Calculated properties

| formula | symmetry | method | field gradient Vzz (Zr) [×10²¹ V/m²] | field gradient's asymmetry (Zr) | quadrupole coupling size (Zr) [MHz] | highest NQR line (Zr) [MHz] |
|---|---|---|---|---|---|---|
| Rh4Zr3 | R-3, #148 | r2SCAN meta-GGA | -3.85 | 0.58 | 16.4 | 4.65 |